DFT results

Within r²SCAN+rVV10, the ligand transfer O* + SOCl2 → O-SOCl* + Cl*, which hands Cl to a top La atom (originally bonded to 6 O) on pristine hexagonal La2O3(0001) (in-plane supercell area: 1.20 nm2) is found to have a Bader charge of the reacting La atom at the transition state of 2.09 e, a Bader charge of the reacting O atom at the transition state of -1.24 e, a Bader charge of the reacting S atom at the transition state of 1.86 e and a Bader charge of the reacting Cl atom at the transition state of -0.45 e.